Compound; Theory; Remark; Result
HfN/Ge(111) Schottky contact; DFT-r2SCAN; -; interface energy 1.69 J/m²
cubic AlP(110)/tetragonal ZnGeAs2(110) heterojunction; r²SCAN+rVV10; not checked against measurements; "valence offset (film less substrate) -1.22 eV; conduction offset (film less substrate) 0.07 eV"
Pd5In3/GaSb(001) Schottky contact; DFT-r2SCAN; -; interface energy 0.47 J/m²
orthorhombic CuTe(001)/rock-salt LiH(100) Schottky contact; r²SCAN+rVV10 with HSE06 band edges; this method failed a lab check: a barrier's change between two metals on one substrate; "electron barrier 3.30 eV; hole barrier 0.66 eV"
tetragonal TaAs(001)/tetragonal TeO2(100) Schottky contact; r²SCAN+rVV10 with HSE06 band edges; this method failed a lab check: a barrier's change between two metals on one substrate; "electron barrier 1.90 eV; hole barrier 2.23 eV"
tetragonal Ca2ZnN2(110)/X1-La2SiO5(010); r²SCAN+rVV10; -; "work of separation 0.98 J/m²; shortest distance across 2.27 Å; interface dipole -0.17 eV"
cubic PtSn2(111)/MAX-phase Ti2AlN(0001); r²SCAN+rVV10; -; "work of separation 2.95 J/m²; shortest distance across 2.67 Å; contact potential -0.55 eV"
tetragonal AgInS2(110)/tetragonal CdGeAs2(110) heterojunction; r²SCAN+rVV10; not checked against measurements; "valence offset (film less substrate) -0.62 eV; conduction offset (film less substrate) 0.05 eV"
Hf2Pd on 4H-SiC(0001); DFT-r2SCAN; -; interface energy 1.26 J/m²
cubic ZrC(100)/tetragonal Cu2ZnSiTe4(001) Schottky contact; r²SCAN+rVV10 with HSE06 band edges; this method failed a lab check: a barrier's change between two metals on one substrate; "electron barrier 0.63 eV; hole barrier 0.25 eV"
a-Be2Y2O5/4H-SiC; DFT-r2SCAN; a learned potential made the glass; "insulator density 4.353 g/cm³; insulator's optical permittivity 3.491"
I4/mcm Co2B(211) on C2/m As2Te3(201); r²SCAN+rVV10; -; "shortest distance across 2.28 Å; interface dipole 0.37 eV"
cubic InSb(110)/orthorhombic GeAsSe(001) heterojunction; r²SCAN+rVV10 with HSE06 band edges; -; "valence offset (film less substrate) 1.33 eV; conduction offset (film less substrate) -0.86 eV"
Ag(111) on LaScO3(100) (orthorhombic perovskite structure); r²SCAN+rVV10 with HSE06 band edges; -; electron barrier 2.45 eV
La3In/diamond(110) Schottky contact; r²SCAN with HSE06 band edges; this method failed its lab check; "electron barrier 4.03 eV; hole barrier 1.26 eV"
Ag(111) on B-terminated ZrB2(0001); r²SCAN+rVV10; -; "work of separation 2.98 J/m²; work of adhesion (at most twice the metal's surface energy) 2.48 J/m²; contact angle 0 degrees; spacing 2.15 Å"
I4/mcm TlInSe2(110) on Fm-3m K2S(111); r²SCAN+rVV10; -; "work of separation 0.34 J/m²; shortest distance across 2.68 Å; interface dipole 1.51 eV"
Pt3Sn(111) on Y2Si2O7(110); r²SCAN+rVV10; -; spacing 2.35 Å
tetragonal Fe2B(101)/L12 CuAu3(100); r²SCAN+rVV10; -; "work of separation 3.28 J/m²; shortest distance across 2.21 Å; contact potential -0.75 eV"
I-42m Cu2HgGeS4(001) on I-42m Cu2ZnGeSe4(001); r²SCAN+rVV10 with HSE06 band edges; -; "valence offset (film less substrate) -0.38 eV; conduction offset (film less substrate) -0.09 eV"
a-HfSiO4 with a Ca3Co overlayer; DFT-r2SCAN; "a learned potential made the glass; this method failed a lab check: effective work function on HfO₂"; effective work function 3.525 eV
F-43m AlP(110) on I-42d CuAlS2(110), fit 2; DFT-HSE06; not checked against measurements; "valence offset (film less substrate) 0.26 eV; conduction offset (film less substrate) -0.61 eV"
cubic CoSi2(110)/perovskite YCrO3(100) Schottky contact; r²SCAN+rVV10 with HSE06 band edges; this method failed a lab check: a barrier's change between two metals on one substrate; "electron barrier 1.48 eV; hole barrier 2.96 eV"
Ir(111) on MgCO3(10−14); r²SCAN+rVV10 with HSE06 band edges; -; electron barrier 3.44 eV